Crystal	Space group	System	Theory	Remark	p-orbital spin population in the atom's PAW sphere [electrons]
alpha-quartz SiO2	P3221	As on Si's site next to F on O's site, charge +1, spin 1/2, about C1 symmetry, nucleus: O with 2 Si at 1.61 to 1.63 Å, 3.13 Å from the atom with the most spin	HSE	this charge is never the stable one	0.006
beta-silicon nitride	-	nitrogen–silicon divacancy (V_N–V_Si), charge 0, spin 1/2, on the N site with 3 Si at a mean 1.73 Å, about Cs symmetry, nucleus: N with 3 Si at 1.70 to 1.75 Å, 2.7 Å from the atom with the most spin, mean of 2 alike	HSE	-	0.032
monoclinic zirconia	P21/c	oxygen divacancy (V_O–V_O), charge +1, spin 1/2, on the O site with 4 Zr at a mean 2.21 Å and the O site with 3 Zr at a mean 2.09 Å, about C1 symmetry, nucleus: O with 3 Zr at 2.06 to 2.12 Å, 3.63 Å from the atom with the most spin	HSE	-	0.012
monoclinic HfO2	P21/c	interstitial H next to interstitial N, charge +1, spin 1/2, about C1 symmetry, nucleus: O with 3 Hf at 2.05 to 2.16 Å, 2.4 Å from the atom with the most spin	HSE	this charge is never the stable one	0.082